an adatom of Ni on free-standing monolayer 2H-WS2
functional: r2SCAN+rVV10
remark: such values missed their lab check
(+1/0) level relative to the valence band maximum: -0.03 eV
(+1/0) level's depth below the conduction band minimum: 2.00 eV
defect level ε(+1/0) with respect to the vacuum level: -5.98 eV